DFT results

When SnPtTe4 (space group P2/m) is calculated with DFT-PBEsol, the volume is 26.9 Å³ per atom.

When S(Se) (3-fold site) in ScSe₅ (space group Cmcm) (on 1 of 30 sublattice sites) is calculated with DFT-r2SCAN (remark: doubtful: the cells may differ in a second way, such as a distortion that only some of them made, so their differences needn't come from the stated change), the density of states within about 0.4 eV of the Fermi level is 0.438 states/eV per atom.

When Mg₅In₂Sn₂(001) surface (space group C2/m) (18.5 Å thick film) is calculated with DFT-r2SCAN, the work function is 3.72 eV.

When Pd(Cu) in KNa₂Cu₃P₂ (space group R3̄m) (on 1 of 12 sublattice sites) is calculated with DFT-r2SCAN, the lattice constant a is 5.259 Å, the lattice constant c is 19.53 Å, the mean distance from the doped site to its 2 nearest neighbours is 2.369 Å and the change in volume per atom is 0.211 %.

When Ca₅Au₄Ge (space group P4/mmm) is calculated with DFT-PBEsol, the volume is 22.8 Å³ per atom.

We ran DFT-HSE06 on Ag₄Al₃(100) surface (space group Immm) (7.6 Å thick film) and found that its density of states within about 0.2 eV of the Fermi level is 0.243 states/eV per atom.

We ran DFT-PBEsol on Nb₂CN(112̄0) surface (space group P6₃/mmc) (6.2 Å thick film) and found that its density of states within about 0.2 eV of the Fermi level is 0.410 states/eV per atom.

We ran r2SCAN+SOC on CaLa₂P(112̄0) surface (space group R3̄m) (8.0 Å thick film) and found that its surface energy is 0.79 J/m².